r2SCAN+rVV10 predicts that AlMe2(OiPr) adsorbed on hydroxylated monoclinic HfO2(-111), with 2.3 terminal OH and 2.3 bridging OH per nm² (coverage 0.76 per nm², intact) has a largest change in C-O bond length on adsorption of 0.041 angstrom.
binary-encounter-Bethe (BEB) theory on Hartree-Fock orbitals with an ωB97M-V threshold gives gaseous AlMe(iBu) (name: isobutyl(methyl)aluminium) (remark: not checked against measurements) a total ionization cross section at an incident electron energy of 50 eV of 16.8 Å², a total ionization cross section at an incident electron energy of 70 eV of 17.4 Å², a total ionization cross section at an incident electron energy of 100 eV of 16.6 Å², a total ionization cross section at an incident electron energy of 200 eV of 12.8 Å², a total ionization cross section at an incident electron energy of 500 eV of 7.34 Å² and a total ionization cross section at an incident electron energy of 1000 eV of 4.41 Å².
HSE06 gives Pd_Si in zinc-blende SiGe (space group F-43m) (ordered phase of the alloy, minimum-energy defect configuration at each q) (remark: the same atoms are lower as another defect; the spin is unsure; not checked against measurements) a donor level (+1/0) above E_v of 0.24 eV, a dε(+1/0)/dP, referenced to the VBM of -7 meV/GPa and a pressure derivative of the (+1/0) level depth below the conduction-band minimum of -11 meV/GPa.
scalar-relativistic r2SCAN gives an isolated pair of neutral N and V atoms (lowest electronic state found, spin-unrestricted) a N↑ − N↓ at 0.8 Å separation of 2, a N↑ − N↓ at 0.9 Å separation of 2, a N↑ − N↓ at 1 Å separation of 2, a N↑ − N↓ at 1.1 Å separation of 2, a N↑ − N↓ at 1.2 Å separation of 2 and a N↑ − N↓ at 1.3 Å separation of 2.
HSE06 on r2SCAN geometries gives a Ga atom (bonded to 4 O; 2.66 Å from the defect) at interstitial H (charge -1; as a hydroxyl; nearest metals Zn at 2.4 Å, Zn at 2.6 Å, Zn at 2.6 Å, Ga at 2.7 Å and In at 2.7 Å) in amorphous In-Ga-Zn oxide (In:Ga:Zn = 1:1:4) (remark: such values missed their lab check; a learned potential made the glass; the structure isn't a minimum in HSE06; it may ionize in a larger cell; metals trap two of the electrons, and in HSE06 such forms are almost never as stable as charge +1; the sign means little, as η is near 1) a quadrupole interaction constant C_Q of the ⁷¹Ga nucleus of -11.4 MHz.
r2SCAN+rVV10 gives one CH4 molecule in hydrogenated amorphous carbon (a-C:H) with 36% H (modelled as C96H54) (at one cell's bottleneck, in a ring of 17 C atoms, centred 1.57 Å from the nearest atom of the undisturbed glass, closest contact H to H 1.51 Å, at the transition state) (remark: the glass is a bond-switching model; a lower path may be missing) a rigid-host harmonic frequency ω of guest mode 7 (in descending order of frequency) of 1350 cm^-1, a rigid-host harmonic frequency ω of guest mode 8 (in descending order of frequency) of 1340 cm^-1, a rigid-host harmonic frequency ω of guest mode 9 (in descending order of frequency) of 1320 cm^-1, a rigid-host harmonic frequency ω of guest mode 10 (in descending order of frequency) of 710 cm^-1, a rigid-host harmonic frequency ω of guest mode 11 (in descending order of frequency) of 470 cm^-1 and a rigid-host harmonic frequency ω of guest mode 12 (in descending order of frequency) of 470 cm^-1.
RPBE + a Boltzmann size-effect model gives hcp Ca (space group P63/mmc) (averaged over orientations, single crystal with fully diffuse surfaces) a 295 K resistivity of a 5 nm-thick film of 25.8 uOhm cm, a 295 K resistivity of a 10 nm-thick film of 17.7 uOhm cm, a 295 K resistivity of a 20 nm-thick film of 13.0 uOhm cm and a 295 K resistivity of a 50 nm-thick film of 9.91 uOhm cm.
rev-vdW-DF2 predicts that MoCl5 adsorbed on bare Mo(110) (coverage 0.89 per nm², intact) (remark: the same calculation in r2SCAN+rVV10 missed its lab check; at best metastable, as a reacted form is lower in r2SCAN+rVV10) has an E_slab+ads − E_slab − E_ads,free of -6.32 eV.
rev-vdW-DF2 predicts that the elementary step CH3CH2CH2* + * → CH3CHCH2* + H* on θ-CuAl2(001) with Al termination has a length of the breaking C-H bond in the transition state of 1.96 angstrom, a transition-state imaginary-mode wavenumber with immobile slab atoms, sign dropped of 218 cm^-1, a net charge on the adsorbate at the saddle point (Bader partitioning) of -0.86 e and a ZPE(TS) − ZPE(reactant state) of -0.17 eV.
scalar-relativistic MP2 predicts that a pair of neutral Cs and Pt atoms in vacuum (lowest-energy state found, classical scattering from the repulsive branch, as a function of c.m. collision energy) (remark: not checked against measurements) has a diffusion cross-section Q⁽¹⁾ at E = 100 eV of 5.73 Å² and a diffusion cross-section Q⁽¹⁾ at E = 300 eV of 3.87 Å².
r2SCAN+rVV10 predicts that a C atom (bonded to 2 F and C, and to Co of the surface; one of 2 alike) of intact adsorbed hexafluorobutadiene on bare Co(0001) (coverage 1.19 per nm²) has a minimum C–F bond length of 1.36 angstrom, a largest bonded C–F distance of 1.37 angstrom, a C–C bond length of 1.47 angstrom, a C(adsorbate)-Co(surface) bond distance of 1.90 angstrom and a height z (z = 0 at the top heavy atom of the adsorbate-free surface) of 2.0 angstrom.
ωB97M-V//r2SCAN+rVV10 predicts that the ligand transfer F* + HCl → Cl* + HF, which hands Cl to a top Hf atom (originally bonded to 6 F) on HfF4(100) (1.52 nm² cell) (remark: r2SCAN+rVV10 missed its lab check on barriers) has an E_a from the adsorbed state of 0.67 eV, a transition state energy with respect to the separated reactants of 0.01 eV, a backward barrier from the adsorbed product state of 0.28 eV and an overall activation barrier including product desorption (maximum energy increase from any state to a subsequent one) of 0.88 eV.
r²SCAN gives an O atom (bonded to 3 In; 3.48 Å from the defect) at an O vacancy (charge 0; the missing O was bonded to 3 In and 1 Ga; nearest metals In at 1.7 Å, Ga at 1.7 Å, In at 2.6 Å, In at 2.8 Å and In at 3.5 Å) in amorphous In-Ga-Zn oxide (In:Ga:Zn = 3:1:1) (remark: such values missed their lab check; a learned potential made the glass) an oxygen-17 quadrupolar coupling C_Q of 5.77 MHz and a η_Q of 0.49.
r2SCAN+rVV10 gives a single Ru adatom on Cu(100) with a quarter monolayer of S (remark: this method missed its lab check on metal adatoms; functionals disagree on its spin; the added element's arrangement is assumed) an atomic adsorption energy with respect to the isolated atom (negative means binding) of -4.409 eV.
LDA gives wurtzite GaN with Sc on 41.7% of the cation sites ((0001) film at 0% biaxial strain, one quasi-random Ga28Sc20N48 cell) (remark: the same calculation in r2SCAN+rVV10 missed its lab check) an ordinary component of the high-frequency dielectric tensor, E ⊥ c of 6.25 and a high-frequency dielectric constant parallel to the c axis of 6.49.
PBEsol at r2SCAN's lattice gives P_Si-Mg_Si in quartz (silicon dioxide) (space group P3221) (q = -1, point group C1) a minimum P-O bond distance at the defect site of 1.479 angstrom.
PBEsol gives tetragonal (P42/nmc) HfO2 with Sr on 3.12% of the cation sites and compensating vacancies on 1.56% of the O sites (clamped to the polar phase's (001) plane at -3% biaxial strain, in its own lowest orientation, one quasi-random Hf31SrO63 cell) (remark: not checked against measurements; the tetragonal cell is distorted, and is tetragonal only on average) a one third of the trace of the optical dielectric tensor of 5.10.
r²SCAN predicts that nickel at the coincidence-lattice interface of copper (111) with the tantalum-terminated (0001) face of WC-type TaN (substituting on the most open Cu site, one solute atom per 0.66 nm², matched at 4:3 surface cells, rotated by 30°, TaN strained by -0.6% and -0.6%) (remark: not checked against measurements; an idealized interface, with no sites tried inside the TaN) has a segregation energy from substitutional solution in bulk copper (negative when the solute is bound) of -0.30 eV.
ωB97X-D3(BJ) gives gaseous AlMe3(CO) (name: carbonyltrimethylaluminium) a min. Al-C distance (centre to ligand) of 1.968 angstrom, a longest Al–C distance from the central atom to a ligand of 2.298 angstrom, a minimum C-Al-C angle of 96 ° and a maximum C-Al-C angle of 119 °.
r2SCAN+rVV10 predicts that an isolated slab of 6 cation layers cleaved from bulk brookite TiO2 parallel to (001) (indexed in a 9.2 × 5.4 × 5.1 Å basis, double-sided NH3 adsorption, 2 per side per 50 Å² cell) (remark: not checked against measurements) has an effective coordination number (ECoN) of cation layer 1, counted from the surface (average of the two surfaces) of 4.8, an effective coordination number (ECoN) of cation layer 2, counted from the surface (average of the two surfaces) of 5.7 and an effective coordination number (ECoN) of cation layer 3, counted from the surface (average of the two surfaces) of 5.7.
r2SCAN+rVV10 predicts that t-phase Hf0.5Zr0.5O2 (P42/nmc) with 6.25% Er (cation-site basis) and 1.56% compensating O vacancies (O-site basis) (polar-phase (111) in-plane lattice, ε_∥ = 0%, this phase in its lowest-energy epitaxial orientation, single quasirandom Hf15Zr15Er2O63 supercell) has an average Bader charge of Er of 2.23 e, an average Bader charge of Hf of 2.73 e, an average Bader charge of Zr of 2.70 e and an average Bader charge of O of -1.36 e.
scalar-relativistic CCSD(T) predicts that a pair of neutral Zn and Lu atoms in vacuum (pair energy minus the sum of the isolated-atom energies, lowest state found) (remark: not checked against measurements) has a potential energy of interaction with the atoms 2.8 Å apart of -0.295 eV.
B2GP-PLYP-D3(BJ)//ωB97X-D3(BJ) gives the gas-phase ion-pair formation e⁻ + MoO2(acac)2 → MoO2(acac)⁺ + acac⁻ + e⁻ (acac: acetylacetonato) (remark: not checked against measurements) a thermodynamic threshold energy at 0 K of 7.65 eV.
transition-state theory on r2SCAN+rVV10 predicts that the reaction Si-C + HF → Si-F + H-C of one molecule with one Si-C bond in hydrogenated amorphous SiC with 42 atomic percent hydrogen (simulated as Si40C44H60) (a single bond of length 1.9 Å selected for low TS energy, target Si bound to 4 C, departing C bound to 4 Si at 86°, 121° and 122° from the bond) (remark: not checked against measurements; the glass is a bond-switching model; no tunnelling or back reaction) has a pre-exponential factor including the ZPE term at 900 °C (log10 of the value in s⁻¹) of 12.6.
HSE06 on r2SCAN+rVV10 geometries gives Si:ZrO2 in the antipolar Pbca phase, 6.25 cation% Si (polar-phase (111) in-plane lattice, ε_∥ = +2%, this phase in its lowest-energy epitaxial orientation, single quasirandom Zr30Si2O64 supercell) (remark: not checked against measurements) a total energy referenced to the monoclinic film of 55.9 meV per formula unit.
LDA + Kubo-Greenwood on PBEsol geometries gives vacancies created by randomly removing Al atoms in Al4Ca (space group I4/mmm) (6.0 defects per 100 lattice sites, i.e. 8% of the Al sublattice, static lattice, directionally averaged) (remark: not checked against measurements; the lattice partly rebuilt itself on relaxing; a cell changed shape, which a film might not allow) an electrical resistivity in the T → 0 limit of 59.9 uOhm cm and a ρ_res/c (c = defect concentration) of 10 μΩ cm per % of sites.
r2SCAN + a Boltzmann size-effect model predicts that 211 MAX phase Ta2AlC ((10-10) surface orientation, in-plane transport direction orthogonal to [-12-10], no grain boundaries, purely diffuse surface scattering) (remark: not checked against measurements; its bulk resistivity comes from a calculation that missed its lab check) has a resistivity of a 5 nm wide square wire at 295 K of 154 uOhm cm, a resistivity of a 10 nm wide square wire at 295 K of 104 uOhm cm and a resistivity of a 20 nm wide square wire at 295 K of 77.4 uOhm cm.
optB88-vdW//rev-vdW-DF2 gives the reaction Ti(N(CH3)2)4(g) + 13 AlH(CH3)2(g) → Al3Ti(s) + 4 Al(N(CH3)2)(CH3)2(g) + 6 Al(CH3)3(g) + 13/2 H2(g) (remark: this method missed its lab check, putting depositions too far uphill) a reaction energy without zero-point or thermal corrections of -6.65 eV, a reaction free energy at 200 °C with each gas at 1 bar of -6.33 eV, a reaction free energy at 300 °C with each gas at 1 bar of -6.34 eV and a reaction free energy at 400 °C with each gas at 1 bar of -6.34 eV.
r2SCAN+rVV10 predicts that CoCp2 adsorbed on Ge(100)-(2×1), with one H on each dimer atom (non-dissociative adsorption, θ = 0.78 nm⁻²) (remark: the gap nearly closes, so it's sensitive to the cell and method) has a deformation energy of the substrate of 0.00 eV, an adsorbate contribution to the deformation energy of 0.00 eV, an interaction energy between the distorted adsorbate and distorted surface of -0.51 eV and a nonlocal dispersion component of E_ads of -0.40 eV.
r2SCAN-D4/SMD//B3LYP-D4 predicts that Si-N bond breaking in silicon nitride (modeled by the cluster Si(NHSiH3)2F-NHSiH3) by an aqueous F⁻/NH4⁺ etchant (3 extra explicit H2O, [preassociated etchant] = 1 M, associative mechanism) (remark: this method missed its lab check) has a Gibbs energy change ΔG for forming the prereaction complex from the separated reactants at 25 °C of 18.8 kJ mol⁻¹, a G(TS1) − G(separated reactants) for Si–F formation at 25 °C of 38.9 kJ mol⁻¹, a G_rel of the 1st intermediate (adduct, T = 25 °C, referenced to separated reactants) of 2.8 kJ mol⁻¹, a ΔG of TS2 vs. separated reactants (H transfer, 25 °C) of 16.5 kJ mol⁻¹, a ΔG(IM2) relative to isolated reactants (adduct, T = 25 °C) of 18.2 kJ mol⁻¹ and a TS3 free energy vs. free reactants (Si-N bond rupture, 25 °C) of 35.4 kJ mol⁻¹.
r²SCAN predicts that an O atom (neighbours Zn at 2.00 Å (which has 4 O), In at 2.10 Å (6 O), In at 2.22 Å (6 O), In at 2.22 Å (6 O)) in amorphous InGaZnO4 generated with a cooling rate of 270 K/ps (pristine, quenched model 6) (remark: not checked against measurements; a learned potential made the glass) has an initial-state O 1s binding energy relative to the average for oxygen in the defect-free film of -0.17 eV.
r²SCAN gives Ru_C in tungsten carbide (WC) (space group P-6m2) (remark: not checked against measurements) a dissolution energy of Ru with bulk Ru and diamond as reference states of 7.83 eV.